Simulation summary

r²SCAN+rVV10 run on C14H24N2NiO15P4 (C2/c), -1% isotropic strain within the (001) plane finished: d_max from N to its first coordination shell = 1.347 angstrom
r²SCAN run on Ca3NP2Y (Immm), +1.5% [001] uniaxial strain finished: d_max from N to its first coordination shell = 2.584 angstrom, average strain perpendicular to the loading direction = -0.241 %
r²SCAN run on CNS2Y4 (P2/m), -0.8% isotropic strain within the (001) plane finished: d_max from N to its first coordination shell = 2.495 angstrom, strain perpendicular to the (001) plane = 0.492 %
r²SCAN+D3(BJ) run on C2H7N3S2 (P-1), at 2 GPa finished: d_max from N to its first coordination shell = 1.443 angstrom, relative volume variation = -7.226 %
GGA-PBEsol run on N3NbVZr (Imm2) finished: d_max from N to its first coordination shell = 2.251 angstrom
HSE06+D3 run on CH3F2NOS (P-1), +1% isotropic strain within the (100) plane finished: d_max from N to its first coordination shell = 1.456 angstrom, strain perpendicular to the (100) plane = -0.692 %
HSE run on N2OTaY (Pmc21), 10 GPa finished: d_max from N to its first coordination shell = 2.004 angstrom, relative volume variation = -8.221 %
r²SCAN run on C14H18Br2At2N2 (P-1) finished: d_max from N to its first coordination shell = 1.355 angstrom
HSE06+D3 run on C16H8N2 (P-1), 3 GPa finished: d_max from N to its first coordination shell = 1.155 angstrom, relative volume variation = -14.87 %
rVV10 run on C46H26Br6N8O12 (P-1), at 3 GPa finished: d_max from N to its first coordination shell = 1.353 angstrom, relative volume variation = -12.62 %
r²SCAN run on BGa2N3 (Imm2), 2.5 GPa finished: d_max from N to its first coordination shell = 1.934 angstrom, relative volume variation = -1.033 %
HSE06+D3 run on C14H14N4O4 (P-1), +1.5% isotropic strain within the (100) plane finished: d_max from N to its first coordination shell = 1.415 angstrom
HSE06+D3 run on C7H9NO2S (P1), 2 GPa finished: d_max from N to its first coordination shell = 1.019 angstrom, relative volume variation = -10.68 %
HSE06+D3 run on C7H9NO2Se (P1), +2.4% [001] uniaxial strain finished: d_max from N to its first coordination shell = 1.025 angstrom, average strain perpendicular to the loading direction = -0.536 %
GGA-PBEsol run on CrHf2N4Ti (Pmm2), -0.8% isotropic strain within the (100) plane finished: d_max from N to its first coordination shell = 2.246 angstrom, strain perpendicular to the (100) plane = 0.483 %
r²SCAN+D3(BJ) run on C2H5N7O4 (P21/c), 1 GPa finished: d_max from N to its first coordination shell = 1.395 angstrom, relative volume variation = -4.344 %
HSE06+D3 run on C6N4 (P21/c), at 2 GPa finished: d_max from N to its first coordination shell = 1.152 angstrom, relative volume variation = -13.41 %
HSE06+D3 run on C7H5Br2NO2 (P-1) finished: d_max from N to its first coordination shell = 1.366 angstrom
r²SCAN+D3(BJ) run on C6H8N2 (P21/c), 6 GPa finished: d_max from N to its first coordination shell = 1.334 angstrom, relative volume variation = -20.05 %
HSE06+D3 run on CH7N7O4 (Pc), +1.5% isotropic strain within the (001) plane finished: d_max from N to its first coordination shell = 1.360 angstrom, strain perpendicular to the (001) plane = -1.711 %
r²SCAN run on rhodium pernitride (RhN2) (Pnnm), +0.8% [010] uniaxial strain finished: d_max from N to its first coordination shell = 1.304 angstrom, average strain perpendicular to the loading direction = -0.117 %
HSE06+D3 run on C10H4N2S2 (P-1), +1% isotropic strain within the (010) plane finished: d_max from N to its first coordination shell = 1.158 angstrom
HSE run on Ge3N4O2Si (P1), +3% isotropic strain within the (001) plane finished: d_max from N to its first coordination shell = 1.853 angstrom, strain perpendicular to the (001) plane = -1.848 %
r²SCAN+D3(BJ) run on C10H8I2N2Pt (C2/c), 2 GPa finished: d_max from N to its first coordination shell = 1.359 angstrom, relative volume variation = -10.36 %